Simulation summary

TaS<sub>2</sub>H (R3m, rhombohedral), sheet, 4 monolayers by r2SCAN+D3(BJ) -> calculated energy gap 2.28 eV
Ti<sub>2</sub>Nb (001) surface (I4/mmm, tetragonal), 13.1 Å thick film by HISS -> calculated energy gap 0.00 eV; vs experimental value: bulk Ti2Nb (phase not stated): band gap = 0 eV (a metal, no gap)